Computed values

Formula	System	Method	Smallest bonded Si–Si distance [Å]	Longest Si–Si bond length [Å]	Si(surface)-C(adsorbate) bond distance [Å]
pristine p(2×2)-reconstructed Si(100) with buckled dimers	surface Si atom (bonded to 3 Si, and to C of the adsorbate; 0.4 Å below the adsorbate-free surface's top heavy atom) beside intact adsorbed HCHO, at a coverage of 0.85/nm²	r2SCAN+rVV10	2.33	2.34	1.96